- Pd2Cl5F3 (space group Cm, #8), -3.6% (001) biaxial strain, out-of-plane dimension fixed: CHGNet 0.3.0 (machine-learned potential) (remark: without LO-TO splitting) highest zone-center phonon frequency 462 cm-1